compound, space group, system, theory, result
rhombohedral MgCdS2 (11-20), "R3m, No. 160", 4.1 Å film, r2SCAN meta-GGA, specific surface energy 0.48 J/m²
orthorhombic MoFe2B4 (001), "Immm, No. 71", 18.8 Å film, DFT (PBEsol), magnetic moment 0.28 μ_B/atom
rhombohedral In5NP2As2 (11-20), "R3m, No. 160", 8.3 Å film, PET-OMat-S (machine-learned potential), specific surface energy 0.38 J/m²
rutile GeO2 (100), -, 9.0 Å film, DFT (PBE), conduction band minimum below the vacuum level 6.45 eV